Co-for-Pd substitution in suspended single-layer penta-PdSe2 by r²SCAN+rVV10 (remark: such values missed their lab check) -> transition level above valence band (0/-1) 1.90 eV, transition level below conduction band (0/-1) -0.29 eV, transition level relative to the vacuum level (0/-1) -3.72 eV
a-In–Ga–Zn–O with cation ratio In:Ga:Zn = 3:1:2, O atom (bonded to 2 In and 1 Zn; 3.42 Å from the defect) at an O vacancy (charge 0; the missing O was bonded to 1 In, 2 Ga and 1 Zn; nearest metals In at 1.7 Å, Ga at 2.0 Å, Zn at 2.1 Å, Ga at 2.2 Å and In at 3.7 Å) by r²SCAN (remark: such values missed their lab check; a learned potential made the glass; it may ionize in a larger cell) -> quadrupole coupling C_Q of ¹⁷O 5.11 MHz, field-gradient asymmetry η 0.31
C1 W1 [P-6m2, No. 187], self-supporting film (orientation (0001), thickness 0.43 nm), 3 atomic layers, W-terminated on both sides, T = 300 K, transport along [1-100] by r²SCAN (remark: not checked against measurements) -> ballistic conductance per width 2.62 G₀/nm, ballistic conductance per cross-sectional area 0.477 ×10¹⁵ S/m², ratio to the bulk's ballistic conductance per area 1.81, ratio to the bulk's conductivity (at the same constant relaxation time) 2.10
an isolated pair of neutral Sb and Ta atoms, lowest electronic state found, relative to the separate atoms by scalar-relativistic MP2 (remark: not checked against measurements; lacks spin-orbit coupling, which matters here) -> interaction energy (1.8 Å apart) 7.525 eV, interaction energy (2 Å apart) 0.384 eV, interaction energy (2.2 Å apart) -2.498 eV, interaction energy (2.4 Å apart) -3.236 eV
surface step CHCHCHC* + O* → CCHCHC* + OH* on the (211) face of rhodium by RPBE//rev-vdW-DF2 (remark: not checked against measurements) -> reaction energy (each species adsorbed separately) -0.14 eV
free pair of neutral fluorine and niobium atoms, ΔE = E_pair − ΣE_atom, lowest electronic state identified by scalar-relativistic Hartree-Fock (remark: not checked against measurements) -> interaction energy (0.5 Å apart) 759.5 eV, interaction energy (0.6 Å apart) 429.3 eV, interaction energy (0.7 Å apart) 239.6 eV, interaction energy (0.8 Å apart) 136.1 eV, interaction energy (0.9 Å apart) 79.43 eV, interaction energy (1 Å apart) 47.30 eV
a-In–Ga–Zn–O with cation ratio In:Ga:Zn = 3:2:1, O atom (bonded to 2 In, 1 Ga and 1 Zn; 3.63 Å from the defect) at interstitial H (charge -1; as H on metal; nearest metals Ga at 1.8 Å, In at 2.0 Å, Zn at 2.4 Å, In at 2.5 Å and Ga at 2.8 Å) by LAK on r²SCAN geometries (remark: such values missed their lab check; a learned potential made the glass; usually not the lowest form at this charge; includes a lasting rearrangement of the glass; the sign means little, as η is near 1) -> quadrupole coupling C_Q of ¹⁷O 1.68 MHz
bare Mo(110) surface, tricarbonyl(cycloheptatriene)molybdenum adsorbed on a full inhibitor layer of acetylacetone (enol) (bound by Hacac → C5H7O2* + ½ H2; 3.3 per nm²), 1.54 nm² supercell by r²SCAN+rVV10 -> shortest distance from the molecule's H to an inhibitor's H 2.10 Å, height of the precursor's Mo above the undisturbed layer's top heavy atom 3.2 Å, net Bader charge of the adsorbed molecule -0.05 e
InN model cluster In(OH)2(H2O)-NH2 at the first transition state of its indium–nitrogen bond cleavage by HCl in aqueous medium, 3 further explicit waters, etchant at 1 mol/L, its parts already together, a path on which the metal first binds the new group; at this point: In-Cl forms by ωB97M-V/SMD//B3LYP-D4 -> In-N Wiberg bond order (bond to the leaving group) 0.39, intrinsic atomic orbital charge on the central In 1.56 e, intrinsic atomic orbital charge on the leaving N -0.81 e, In-Cl Wiberg bond order (forming bond) 0.19
Pca2₁ HfO2 with 12.5% Te on the cation sites, zero stress, single Hf28Te4O64 SQS, homogeneous polarization switching via Pbcm, O ions crossing the cation planes by r²SCAN+rVV10 -> volume per cation site (at the transition state) 33.52 Å³, computed band gap (at the transition state) 3.7 eV
Ru1 Si1 [Pm-3m, No. 221], Ru_i defect by r²SCAN + defect scattering theory (remark: not checked against measurements; a host atom left its site as it relaxed) -> residual resistivity in the dilute limit 42.0 μΩ cm per at.%
gaseous SbO2F⁻, doublet, anion of: fluorodioxoantimony by ωB97X-D3(BJ) -> Hirshfeld charge on the Sb atom 0.40 e, Hirshfeld charge on each O atom -0.53 e, Hirshfeld charge on the F atom -0.34 e, Hirshfeld spin population on the Sb atom 0.33, Hirshfeld spin population on each O atom 0.32, Hirshfeld spin population on the F atom 0.04